{"formula": "TiZn3", "sg": "#221", "case": "in the VZn3 lattice", "xc": "PBEsol", "density of states within about 0.2 eV of the Fermi level [states/eV per atom]": 0.720, "mean Fermi velocity [10⁵ m/s]": 3.779, "shear modulus (Hill average) [GPa]": 63.43, "Young's modulus (Hill average) [GPa]": 167.9, "elastic constant C11 [GPa]": 195.9, "elastic constant C12 [GPa]": 139.9}
{"formula": "Ru3Si2Y", "sg": "#191", "xc": "PBE", "density of states within about 0.2 eV of the Fermi level [states/eV per atom]": 0.921}
{"formula": "HfMo2N5Nb2", "sg": "#107", "xc": "PBEsol", "remark": "doubtful", "density of states within about 0.2 eV of the Fermi level [states/eV per atom]": 0.408}
{"formula": "Au3CuSn4", "sg": "#10", "xc": "PBE", "density of states within about 0.2 eV of the Fermi level [states/eV per atom]": 0.353}